Hf4Ti2Al3C3 (C2/c), B substituting for C (site 2 of 2), 1 in 6 by DFT (r2SCAN) => density of states within about 0.4 eV of the Fermi level 0.373 states/eV per atom
FeTa2S6 (iron tantalum sulfide) (C2/m), neutral vacant sulfur site (site 2 of 3), calculated in a cell of 27 atoms by r2SCAN+rVV10 => density of states within about 0.4 eV of the Fermi level 0.255 states/eV per atom, spin polarisation near the Fermi level -9.54 %, net spin moment of the cell 7.937 μB, largest spin moment on one atom 3.045 μB
Zr5Ge3 (zirconium germanide) (Fmmm) by DFT (r2SCAN) => density of states within about 0.4 eV of the Fermi level 0.857 states/eV per atom
BaNi4O8 (barium nickel oxide) (R-3m), boron atom occupying an oxygen lattice site (site 1 of 2), sublattice concentration 1/16 by DFT (PBEsol) => density of states within about 0.4 eV of the Fermi level 0.470 states/eV per atom, spin polarisation near the Fermi level 19.30 %, net spin moment of the cell 8.897 μB, largest spin moment on one atom 1.467 μB
CaZr5N6 (calcium zirconium nitride) (C2/m) by r2SCAN+SOC => density of states within about 0.4 eV of the Fermi level 0.263 states/eV per atom
ytterbium rhodium silicide (YbRh2Si2) (I4/mmm) by DFT (PBEsol) => density of states within about 0.4 eV of the Fermi level 2.374 states/eV per atom
intermetallic Sc4IrAg3 (R-3m) by LAK => density of states within about 0.4 eV of the Fermi level 0.663 states/eV per atom
Ta2NbCN2 (P3m1), Mo substituting for Nb, 1 in 4 by DFT (r2SCAN) => density of states within about 0.4 eV of the Fermi level 0.365 states/eV per atom